DFT results

Formula, Theory, Remark, Reaction energy at infinite separation of the adsorbed species [eV]
reaction Ir(C2H4)2(Cp)* + O* → Ir(C2H4)2* + cyclo[CH(O)CHCHCHCH]* on Ir(211), optB88-vdW//rev-vdW-DF2, "this method puts whole depositions too far uphill; an adsorbate's ring lies on the surface, and has nearly left its metal", 0.07